Computed values

r²SCAN+rVV10 predicts that the reaction O-H* + SiH3(NSi2H6) → O-SiH3* + disilazane (first ligand exchange) on hydroxylated m-HfO2(-111), OH_t = 2.3 nm⁻² and OH_br = 2.3 nm⁻² (t = terminal, br = bridging) (1.31 nm² simulation cell) (remark: other bonds change too) has a bond distance of the new Si-O bond in the product state of 1.62 Å.

HSE06-D3(BJ)//r²SCAN+rVV10 with a CCSD(T) cluster correction gives the etch step (*O)3Si(OH) + HF(g) → (*O)3SiF + H2O(g) (HF replacing OH) on α-quartz SiO2(10-10) with 7.6 vicinal silanols per nm² (1.31 nm² cell) (remark: not checked against measurements) a pre-reaction adsorption energy (negative = favorable) of -0.58 eV, an energy of the separated products relative to the separated reactants of 0.03 eV, a reaction energy before product desorption (relative to isolated reactants) of -0.74 eV and an energy required to desorb the volatile reaction product of 0.77 eV.

rev-vdW-DF2 gives CH3C* → CH3* + C* on Ni/Si-terminated NiSi(111) a C–C distance at the transition state (breaking bond) of 2.05 Å, a magnitude of the TS imaginary frequency with the slab atoms held fixed of 513 cm⁻¹, a net Bader charge of the adsorbate at the transition state of -1.87 e and a ZPE correction to E_a,fwd of -0.08 eV.

HSE06 gives near-interfacial V_O in an amorphous Al2O3/InGa3Zn2O8 bilayer, both layers amorphous (6.5 Å from interface 2 in a-InGa3Zn2O8, coordinated by 1 Ga, 2 In and 1 Zn) (remark: one site in one model; a nearby site is lower; a lower state of another sort isn't counted; not converged with the cell's size; a lower structure may be missing; this method missed its lab check) an effective correlation energy U_eff at charge state +1 of -1.43 eV.